Simulation summary

Ca2AuAg (space group P4/mmm) | BLYP | density of states N(E) averaged over approximately EF ± 0.2 eV 0.758 states/eV per atom | ⟨vF⟩ 5.805 10⁵ m/s | Hill shear modulus 22.71 GPa | E_VRH 58.36 GPa | elastic modulus C11 77.21 GPa | elastic modulus C12 25.18 GPa
trigonal Zr2SSe2Te (space group P3m1) | HISS+SOC | density of states N(E) averaged over approximately EF ± 0.2 eV 0.129 states/eV per atom